Crystal	Case	Method	Remark	Result
loss of one H atom from adsorbed CHCHCHCHCC to the Rh(100) surface, leaving CCHCHCHCC* and H*	-	harmonic transition-state theory on optB88-vdW//rev-vdW-DF2	the same calculation in rev-vdW-DF2 missed its lab check on barriers	log10 kf(200 °C) in s⁻¹ 6.9; log10 kf(300 °C) in s⁻¹ 8.0; log10 kf(400 °C) in s⁻¹ 8.9; log10 kb (s⁻¹ per site, unit coverages) at 300 °C 5.3
the reaction HCN* → CH* + N* on Ir(111) precovered with 3.9 N per nm²	1.03 nm² cell	harmonic transition-state theory on optB88-vdW//rev-vdW-DF2	the same calculation in rev-vdW-DF2 missed its lab check on clean surfaces' barriers; the barrier may be too high, as the path starts above the reactants' lowest state; the layer rearranges into a higher form than its reference, and a lower one may exist	log10 kf(200 °C) in s⁻¹ -3.5; log10 kf(300 °C) in s⁻¹ -0.9; log10 kf(400 °C) in s⁻¹ 1.0; log10 kb (s⁻¹ per site, unit coverages) at 300 °C -0.9
reaction Ru(CH3)Cp(CO)2* + H* → RuCp(CO)2* + CH4* on Ru(0001) precovered with 10.1 H per nm²	1.59 nm² cell	harmonic transition-state theory on optB88-vdW//rev-vdW-DF2	the same calculation in rev-vdW-DF2 missed its lab check on clean surfaces' barriers; the search may have missed a lower arrangement of the layer; may be too fast, as any rise to the separated fragments isn't counted	log10 of the forward rate constant in s⁻¹ at 200 °C, per site at unit coverages 2.5; log10 of the forward rate constant in s⁻¹ at 300 °C, per site at unit coverages 4.5; log10 of the forward rate constant in s⁻¹ at 400 °C, per site at unit coverages 6.0
RuH2(PF3)2(a) → RuH(PF3)2(a) + H(a) on RuAl(110)-Al/Ru	-	harmonic transition-state theory on r2SCAN+rVV10//rev-vdW-DF2	the same calculation in rev-vdW-DF2 missed its lab check on barriers; a bond is so stretched that an adsorbate may be little more than its pieces; a ligand is bound by another atom than usual; the slab's lower magnetic state isn't used	log10 kf(200 °C) in s⁻¹ 10.8; log10 kf(300 °C) in s⁻¹ 11.2; log10 kf(400 °C) in s⁻¹ 11.4
(CH3)2NNH2(a) → CH3N(CH2)NH2(a) + H(a) on the Mo(110) surface with a preadsorbed bromine density of 5.3 atoms/nm²	1.12 nm² cell	harmonic transition-state theory on rev-vdW-DF2	this method missed its lab check on clean surfaces' barriers; may be too fast, as any rise to the separated fragments isn't counted	log10 kf(200 °C) in s⁻¹ 8.7; log10 kf(300 °C) in s⁻¹ 9.4; log10 kf(400 °C) in s⁻¹ 9.9